| compound | case | functional | remark | transition-state energy relative to the initial state, excluding zero-point energy [eV] |
|---|---|---|---|---|
| out-diffusion of F at the C54-TiSi₂(131) surface terminated by both Si and Ti | axes a < b < c, the most weakly bound atom of an adsorbed layer of 9.5 F atoms/nm² (7 per cell), with the others left on the surface, from its most stable site 2.15 to 4.3 Å deep to that up to 2.15 Å deep | rev-vdW-DF2 | not checked against measurements; metastable, as a structure with a displaced host atom lies lower; the saddle leads to a state with a displaced host atom; not the effective barrier, as the route passes a lower minimum that would trap the atom | 0.93 |
| inward transport of atomic oxygen at the RuAl (100) facet terminated by aluminum | 5.6 at./nm² of adsorbed O (4 per simulation cell), weakest-bound atom migrating from the shallower (≤ 2.15 Å) to the deeper (2.15–4.3 Å) subsurface region, most stable site in each, others as surface spectators | r2SCAN+rVV10 on rescaled rev-vdW-DF2 geometries | not checked against measurements; metastable, as a structure with another adatom moved lies lower; a lower minimum on the outer side makes the barrier from there higher; the saddle leads to a state with another adatom moved; not the effective barrier, as the route passes a lower minimum that would trap the atom | 1.23 |